DFT results

Calculations on scheelite-type MoO4Sr (strained +1.5% in shear between [001] and [110]) with PBE yield an E_strain of 0.328 meV/atom and a shear stress σs of 0.456 GPa.
With PBEsol, we obtain for monoclinic Al2Ga2O8Sn [C2/m] (biaxially strained by +1% in the (001) plane) an E_strain of 1.922 meV/atom and a mean in-plane normal stress in the tension-positive convention of 3.109 GPa.
Calculations on ScInN2 [R-3m] (-1.2% biaxial strain in the (0001) plane) with LDA yield an E_strain of 4.998 meV/atom and a mean in-plane normal stress in the tension-positive convention of -5.801 GPa.
Calculations on LiAg7 [Fm-3m] (+4.5% shear strain between [001] and [110]) with PBE+rVV10L yield an E_strain of 5.299 meV/atom and a shear stress σs of 2.233 GPa.